Computed values

At the r2SCAN meta-GGA level, Pb substituting for Al at the Σ5 (210)[001] symmetric tilt grain boundary in fcc Al (one Pb atom per 0.18 nm² of boundary, pulled along its normal at 0 K with the lateral lattice held, 32-site bicrystal 4.0 Å across at its narrowest with boundaries 15 Å apart, strain counted from the clean bicrystal's length) shows a distance between the Al-Al neighbours that the load stretches most (at the highest stress) of 4.49 Å, a radius of the largest void, to the nearest nucleus (at the highest stress) of 2.6 Å and a largest lateral slip between neighbouring atoms (at the highest stress) of 0.6 Å.